Simulation summary

amorphous Ga-Zn-O with Ga:Zn = 2:1, Ga atom (bonded to 4 O; 3.83 Å from the defect) at an O vacancy holding two H (charge +2; as one H on metal and a hydroxyl; the missing O was bonded to 2 Ga and 1 Zn; nearest metals Ga at 1.8 Å, Ga at 1.9 Å, Zn at 3.2 Å, Ga at 3.4 Å and Ga at 3.5 Å) by HSE06 on r²SCAN geometries (remark: such values missed their lab check; a learned potential made the glass) => nuclear quadrupole coupling constant C_Q of ⁷¹Ga 20.5 MHz
amorphous In-Ga-O with In:Ga = 1:5, Ga atom (bonded to 4 O at 1.86 to 1.90 Å), quenched structure 7, no defects by HSE06 on r²SCAN geometries (remark: such values missed their lab check; a learned potential made the glass) => nuclear quadrupole coupling constant C_Q of ⁷¹Ga 18.7 MHz
amorphous In-Ga-Zn oxide (In:Ga:Zn = 2:3:1), Ga atom (bonded to 4 O; to 5 O without the defect; 2.49 Å from the defect) at interstitial H (charge +1; as a hydroxyl; nearest metals Ga at 2.3 Å, Ga at 2.5 Å, Ga at 2.5 Å, Ga at 2.9 Å and Zn at 3.0 Å) by LAK on r²SCAN geometries (remark: such values missed their lab check; a learned potential made the glass; includes a lasting rearrangement of the glass) => nuclear quadrupole coupling constant C_Q of ⁷¹Ga 13.9 MHz
amorphous Ga-Zn-O with Ga:Zn = 5:1, Ga atom (bonded to 4 O; 3.76 Å from the defect) at interstitial H (charge +1; as a hydroxyl; nearest metals Ga at 2.5 Å, Ga at 2.5 Å, Ga at 2.8 Å, Zn at 3.1 Å and Zn at 3.3 Å) by DFT (r2SCAN) (remark: such values missed their lab check; a learned potential made the glass) => nuclear quadrupole coupling constant C_Q of ⁷¹Ga 9.6 MHz, quadrupolar asymmetry parameter η_Q 0.88
amorphous In-Ga oxide (In:Ga = 1:2), Ga atom (bonded to 4 O at 1.80 to 1.92 Å), defect-free, quenched sample 4 by HSE06 on r²SCAN geometries (remark: such values missed their lab check; a learned potential made the glass) => nuclear quadrupole coupling constant C_Q of ⁷¹Ga -32.2 MHz
amorphous In-Ga-Zn oxide (In:Ga:Zn = 1:4:1), Ga atom (bonded to 4 O at 1.83 to 1.86 Å), defect-free, quenched sample 4 by HSE06 on r²SCAN geometries (remark: such values missed their lab check; a learned potential made the glass) => nuclear quadrupole coupling constant C_Q of ⁷¹Ga -8.8 MHz